formula, case, theory, carbon-13 contact hyperfine coupling [MHz], axial component b of the carbon-13 hyperfine tensor (A∥ = a + 2b) [MHz], N↑ − N↓ in the atom's Voronoi cell [electrons], s-orbital spin population in the atom's PAW sphere [electrons], atomic p spin population ρp (PAW sphere) [electrons]
diamond (C), "substitutional germanium atom adjacent to a single vacancy, charge 0, spin 1, about D3d symmetry, nucleus: C with 3 C at 1.51 to 1.53 Å and 1 Ge at 2.02 Å, with the most spin, mean of 6 alike", HSE06, 46.1, 14.0, 0.241, 0.017, 0.154